| Crystal | Space group | Case | Functional | Remark | γ_surf [J/m2] |
|---|---|---|---|---|---|
| L12 Fe3Ni | Pm-3m | (111) surface, 4.0 Å film | LDA | doubtful: it includes the strain energy of another functional's geometry | 2.72 |
| NaCl-type gallium(II) telluride | - | (001) facet, 14.5 Å thick layer | r²SCAN | doubtful | 0.26 |
| Al₄Ni₂RhIr | R-3m | (11-20) facet, 10.4 Å thick layer | GGA-PBEsol | - | 1.72 |
| vanadium dioxide (VO₂) | I4/m | (110) facet, 14.1 Å thick layer | LDA | doubtful: it includes the strain energy of another functional's geometry | 0.56 |
| WZn₂MgN₄ | I-42m | (100) facet, 7.0 Å thick layer | GGA-PBEsol | - | 2.24 |
| YbCs₂Cl₄ | I4/mmm | (100) facet, 10.6 Å thick layer | r²SCAN+SOC | doubtful: it includes the strain energy of another functional's geometry | 0.20 |
| MoW₂Ta₃ | Cmmm | (010) facet, 13.6 Å thick layer | PET-OMAD-S (machine-learned potential) | - | 3.00 |
| palladium silicide (Pd₂Si) | Fm-3m | (111) facet, 13.1 Å thick layer | r²SCAN | - | 1.01 |